pristine CoSi2(111) terminated by a complete Si–Co–Si triple layer, surface Co atom (bonded to 7 Si, and to C of the adsorbate; 0.3 Å below the adsorbate-free surface's top heavy atom) beside intact adsorbed CO, θ = 0.91 nm⁻²
functional: RPBE ΔSCF on r2SCAN+rVV10 geometries
remark: its lab check passed, but had no case like this
ΔBE(Co 2p3/2) vs. the substrate peak: 0.46 eV

pristine Co(0001), surface Co atom (bonded to 9 Co, and to Cl of the adsorbate; 0.1 Å above the adsorbate-free surface's top heavy atom; one of 4 alike) beside intact adsorbed HfCl4, θ = 1.19 nm⁻²
functional: r2SCAN ΔSCF on r2SCAN+rVV10 geometries
remark: its lab check passed, but had no case like this; about the mean of a spin-split line
ΔBE(Co 2p3/2) vs. the substrate peak: -0.17 eV
initial-state component of the Co 2p3/2 binding energy shift with respect to the substrate line: -0.18 eV
final-state contribution to the Co 2p3/2 core-level shift relative to the substrate peak: 0.01 eV